crystal & space group & system & theory & remark & result \\
\hline
the gas-phase ion-pair formation e⁻ + SiCl2(thf) → SiCl(thf)⁺ + Cl⁻ + e⁻ & - & thf: tetrahydrofuran & ωB97M-V//ωB97X-D3(BJ) & not checked against measurements & thermochemical reaction threshold ΔE(0 K) 6.42 eV \\
gas-phase dissociative electron attachment e⁻ + InMe2(SiH3) → InMe2⁻ + SiH3 & - & - & CCSD(T)//ωB97X-D3(BJ) & not checked against measurements & thermochemical reaction threshold ΔE(0 K) 1.34 eV \\
amorphous InGaZnO$_4$ quenched at 270 K/ps & - & O atom (bonded to 1 Ga and 3 Zn at 1.92 to 2.31 Å), defect-free, quenched sample 8 & HSE06 on r2SCAN geometries & such values missed their lab check; a learned potential made the glass & C_Q (e²qQ/h) of ¹⁷O -3.06 MHz \\
isolated Sn adatom on an unsupported SnO monolayer & - & - & r2SCAN+rVV10 & a further charge may be stable & favored charge state with the Fermi energy at the gap centre 0.00 e \\
amorphous In-Ga-Zn-O (In:Ga:Zn = 10:1:1) & - & O atom (bonded to 3 In and 1 Ga; 3.04 Å from the defect) at an O vacancy holding one H (charge +1; as H on metal; the missing O was bonded to 2 In and 1 Ga; nearest metals Ga at 2.0 Å, In at 2.4 Å, In at 2.7 Å, In at 3.1 Å and In at 3.3 Å) & LAK on r2SCAN geometries & such values missed their lab check; a learned potential made the glass & C_Q (e²qQ/h) of ¹⁷O 3.54 MHz \\
the aqueous equilibrium C2H5O7P2³⁻ ⇌ C2H4O7P2⁴⁻ + H⁺ & - & ligand, in any protonation state: 1-hydroxyethane-1,1-diphosphonate & PBE0-D3(BJ)/SMD//B3LYP-D4 with no outer waters and a literature proton hydration energy & the same calculation in ωB97M-V/SMD missed its lab check; the method's mean absolute error on like measurements is 3.8 log units & acidity constant pK_a at 25 °C 22.7 \\
asymmetric 46.4° grain boundary (12 -11 5)/(16 -3 -5) (Σ29) in fcc Cu & - & - & RPBE & not checked against measurements & specific grain boundary energy 0.74 J/m2 \\
non-crystalline In-Zn oxide of metal composition In:Zn = 2:1 & - & In atom (neighbours O at 2.08, 2.15, 2.18, 2.20, 2.26 and 2.31 Å; nearest metal Zn at 3.03 Å; 4.94 Å from the defect) at an O vacancy (charge +1; the missing O was bonded to 4 In; nearest metals In at 2.0 Å, In at 2.3 Å, In at 2.4 Å, In at 2.8 Å and Zn at 3.7 Å) & HSE06 on r2SCAN geometries & a learned potential made the glass; the structure isn't a minimum in HSE06; it may ionize in a larger cell; this form is never the stable one in HSE06 & s-channel spin population in the atom's projector augmented-wave sphere 0.002 electrons; l = 1 projected spin population in the atom's PAW augmentation sphere 0.000 electrons; on-site d spin population (PAW sphere) 0.000 electrons \\
reaction N2H4* → 2 NH2* on N-terminated ε-TaN(10-11) & - & - & harmonic transition-state theory on optB88-vdW//rev-vdW-DF2 & the same calculation in rev-vdW-DF2 missed its lab check on barriers & log10 of the forward rate coefficient in s⁻¹ at 200 °C 11.5; log10 of the forward rate coefficient in s⁻¹ at 300 °C 11.8; log10 of the forward rate coefficient in s⁻¹ at 400 °C 12.1; log10 of the reverse reaction rate per site in s⁻¹ at unit coverages and 300 °C -22.9; log₁₀ of the surface reaction probability per collision from the gas phase at 300 °C 0.0 \\
TiCl$_4$ adsorbate on a clean amorphous HfO$_2$ substrate & - & coverage 0.84 per nm², intact & rev-vdW-DF2//r2SCAN+rVV10 & not checked against measurements; partly dissociated, with a bond stretched by over 18%; one small patch, and a learned potential made the glass & E$_{ads}$ (negative for stable adsorption) -2.67 eV \\
hydroxylated m-ZrO$_2$(-111) slab carrying 4.5 bridging OH per nm² & - & reaction O-H* + HfCl4 → O-HfCl3* + HCl, 1.33 nm² cell & ωB97M-V//r2SCAN+rVV10 & r2SCAN+rVV10 missed its lab check on barriers; a higher saddle may lie on the way; an unconfirmed saddle; includes a rearrangement of the surface; the saddle covers only part of the step; the saddle may be that of another motion & E$_a$ from the adsorbed state 1.29 eV \\
Ni$_2$Si & Pnma, No. 62 & Si_Ni-V_Ni pair & RPBE & the same calculation in r2SCAN missed its lab check on diffusion in compounds & migration energy along the c axis 1.25 eV; activation energy for diffusion along c (formation + migration), stoichiometric crystal at 300 °C 4.04 eV; E$_m$ (∥ c) from the lowest metastable minimum on the path 1.14 eV \\
Rh_6 adsorbed on Cl-covered α-cristobalite SiO$_2$(101) (4.9 Cl/nm²) & - & lowest form found, unreacted with the surface & PBEsol & the same calculation in r2SCAN+rVV10 missed its lab check; may include a change of the surface itself; an atom lies within the surface; rests on an intact structure that is metastable against reacting with the surface & energy gain per atom on clustering of isolated adatoms (positive if clustering is favorable) 1.75 eV; detachment energy of one atom to an isolated adatom 2.49 eV; excess energy per atom relative to the bulk metal 2.66 eV; E$_{bind}$ per atom, free-atom reference (positive = stable) 4.01 eV; dissociation energy into adsorbed 4-atom and 2-atom clusters 4.24 eV; dissociation energy into adsorbed 3-atom and 3-atom clusters 6.20 eV \\
gas-phase reaction Rh(thd)(C2H4)2 → Rh(C2H4)2 + thd & - & thd: 2,2,6,6-tetramethyl-3,5-heptanedionato & ωB97M(2)//PBE0-D3(BJ) & not checked against measurements & bond dissociation enthalpy, ΔH_298 403.8 kJ mol⁻¹ \\
SiC & P63mc & triple Shockley stacking fault (5,3) on (0001), 4H polytype, Zhdanov numbers counted towards the Si face & PBEsol on r2SCAN geometries & not checked against measurements & planar fault energy 16.4 mJ/m² \\
hydrogenated amorphous silicon carbon nitride (SiCN:H) with 21 at.% H (model composition Si$_{46}$N$_{32}$C$_{26}$H$_{28}$) & - & reaction Si-C + H2O → Si-OH + H-C of one molecule with one Si-C bond, at one 1.92 Å bond picked for a low transition state, with the attacked Si bonded to 1 H, 1 N and 2 C, and the leaving C to 1 H and 3 Si at angles of 97°, 112° and 133° to the bond & r2SCAN on r2SCAN+rVV10 geometries & barely checked against measurements; the glass is a bond-switching model; other bonds change too; this glass's gap and easiest reactions may be those of defects; probably about 0.2 eV too low, to judge by coupled cluster on molecules & barrier height ΔE‡ relative to the infinitely separated molecule and glass 0.35 eV; E$_{TS}$ − E(lowest state of the molecule beside the bond) 0.66 eV \\
polar orthorhombic (Pca21) ZrO$_2$ with Ti on 6.25% of the cation sites & - & (001) film at -3% biaxial strain, one quasi-random Zr30Ti2O64 cell & LDA & not checked against measurements & calculated E$_g$ (counting any defect levels) 3.07 eV \\
gas-phase reaction Hf(OMe)3(OiPr) → Hf(OMe)3 + OiPr & - & - & r2SCAN-D4//PBE0-D3(BJ) & not checked against measurements & bond dissociation enthalpy, ΔH_298 468.4 kJ mol⁻¹ \\
Si(100)-(2×1), with one Cl on each dimer atom & - & etch step (*Ge)(*Si)(*SiCl)SiCl + HCl(g) → (*Si)(*SiCl)SiCl2 + *GeH (HCl breaking the Si-Ge back bond; Ge in place of one of the site's Si neighbours), 1.18 nm² cell & HSE06-D3(BJ)//r2SCAN+rVV10 with a ωB97M-V cluster correction & r2SCAN+rVV10 missed its lab check on barriers & energy barrier from the adsorbed reactants to the transition state 1.87 eV; transition-state energy relative to the separated reactants 1.73 eV; reverse barrier 1.43 eV; overall energy barrier (largest rise from any state to a later one) 1.87 eV \\
amorphous In-Ga-Zn-O (In:Ga:Zn = 4:2:3) & - & O atom (bonded to 3 In and 1 Zn; 3.46 Å from the defect) at an O vacancy (charge 0; the missing O was bonded to 3 In; nearest metals In at 1.6 Å, In at 2.0 Å, In at 2.2 Å, Ga at 3.0 Å and Zn at 3.2 Å) & HSE06 on r2SCAN geometries & such values missed their lab check; a learned potential made the glass & C_Q (e²qQ/h) of ¹⁷O -4.27 MHz \\
rutile SnO$_2$ & P4$_2$/mnm, No. 136 & aluminum atom occupying a tin lattice site next to a fluorine atom occupying an oxygen lattice site, charge 0, atom: O with 1 Al at 1.93 Å and 2 Sn at 2.06 to 2.07 Å, 1.9 Å from the defect & r2SCAN ΔSCF & such values missed their lab check & O 1s binding energy shift with respect to the pristine bulk -0.33 eV; O 1s BE shift due to initial-state effects, relative to the perfect lattice -0.44 eV; final-state term of the O 1s CLS (referenced to the defect-free bulk) 0.11 eV \\
amorphous In-Ga-Zn-O (In:Ga:Zn = 2:3:1) & - & Ga atom (bonded to 5 O; 3.53 Å from the defect) at an O vacancy (charge 0; the missing O was bonded to 1 In and 2 Ga; nearest metals Ga at 1.4 Å, Ga at 1.7 Å, In at 2.3 Å, Ga at 3.5 Å and Zn at 3.6 Å) & HSE06 on r2SCAN geometries & such values missed their lab check; a learned potential made the glass & ⁷¹Ga quadrupole coupling constant (C_Q) 15.7 MHz \\
the reaction Ti(CH3CH(CH3)O)3(CH3C(CH3)O)* → Ti(CH3CH(CH3)O)3* + CH3C(CH3)O* on N/Ti-terminated TiN(100) & - & - & rev-vdW-DF2 & this method missed its lab check & activation energy (E$_a$) relative to the adsorbed reactant state 1.61 eV \\
Zr(NEtMe)4 adsorbed on Ru(0001), with a quarter layer of O in hcp hollows (2×2) & - & coverage 0.57 per nm², intact & vdW-DF2 & not checked against measurements & E$_{ads}$ (negative for stable adsorption) -1.54 eV \\
Ir(111), with a quarter layer of O in fcc hollows (2×2) & - & C atom (bonded to 2 H and 2 C; 2.5 Å above the adsorbate-free surface's top heavy atom) of intact adsorbed Ru(EtCp)2, coverage 0.98 per nm² & r2SCAN on r2SCAN+rVV10 geometries & partly dissociated, with a bond stretched by over 18% & C Bader charge (ground state) 0.11 e \\
the reaction AlH2I* → AlHI* + H* on Al/Sc-terminated Al3Sc(111) & - & - & optB88-vdW//rev-vdW-DF2 & this method puts whole depositions too far uphill & reaction energy E$_{rxn}$, non-interacting separate adsorbates -0.39 eV \\
CHNH$_2$(ads) → NH$_2$(ads) + CH(ads) on RuAl(100) with Al termination & - & - & rev-vdW-DF2 & - & C–N distance in the transition state, breaking bond 2.19 Å; magnitude of the imaginary vibrational wavenumber at the saddle point, slab kept rigid 296 cm-1; net QTAIM charge on the adsorbate in the transition state -1.76 e; zero-point energy correction to the forward activation energy -0.12 eV \\
loss of one H atom from adsorbed CHOH to the Ni(111) surface, leaving HCO* and H* & - & - & harmonic transition-state theory on RPBE//rev-vdW-DF2 & - & log10 of the forward rate coefficient in s⁻¹ at 200 °C 6.7; log10 of the forward rate coefficient in s⁻¹ at 300 °C 7.9; log10 of the forward rate coefficient in s⁻¹ at 400 °C 8.7; log10 of the reverse reaction rate per site in s⁻¹ at unit coverages and 300 °C 3.9 \\
gaseous tricarbonyl(2,3-dimethylbutadiene)ruthenium (Ru(dmbd)(CO)3) & - & Ru atom (bonded to 7 C), isolated molecule & r2SCAN+rVV10 & - & Ru-C bond length (min) 1.91 Å; longest Ru-C bond distance 2.21 Å \\
breaking of the Ge–Si bond in the SiGe model compound GeH$_2$(SiH$_3$)-SiH$_3$ by HF combined with ethanoic acid under aqueous conditions & - & 3 further explicit waters, etchant at 1 mol/L, its parts already together, direct path with no adduct & r2SCAN-D4/SMD//B3LYP-D4 & this method missed its lab check; the change with temperature is unreliable; ωB97M-V's barriers for Ge and SiGe are far above those from measured etch rates & log10 of the pseudo-first-order Eyring rate constant per bond in s⁻¹ at 80 °C and 1 mol/L preassociated etchant -12.3 \\
amorphous In-Ga-Zn-O (In:Ga:Zn = 3:1:1) & - & In atom (bonded to 6 O at 2.03 to 2.46 Å), defect-free, quenched sample 1 & LAK on r2SCAN geometries & such values missed their lab check, which had only other elements; a learned potential made the glass; the sign means little, as η is near 1 & ¹¹⁵In NMR quadrupolar coupling parameter C_Q -301 MHz \\
tetragonal HfO$_2$:Te (P42/nmc, Te at 12.5% of cations) & - & stress-free, one quasi-random Hf28Te4O64 cell & LDA & not checked against measurements; the tetragonal cell is distorted, and is tetragonal only on average & average ion-clamped dielectric constant ε$_∞$ 5.42 \\